Compound; Symmetry; Case; Functional; Remark; Result
orthorhombic ordered VTa0.5Nb0.5C2; Pmmm, orthorhombic; -; PET-OMAD-S (machine-learned potential); -; formation energy per atom -0.53 eV/atom
rhombohedral PtAg; R-3m, rhombohedral; keeping the PtPd lattice; hybrid DFT (HSE06); without LO-TO splitting; maximum zone-center phonon frequency (no LO-TO splitting) 228 cm-1